{"formula": "interstitial O near the interface of SiO2 on GaN(1-100)", "case": "0.6 Å into the amorphous SiO2 from interface 1, bonded to 2 Si at charge 0", "xc": "TASK", "remark": "one site in one model; shallow levels aren't counted; the defect moves or rebonds away from this site", "q (E_VBM ≤ E_F ≤ E_CBM, GaN) [e]": 0.00}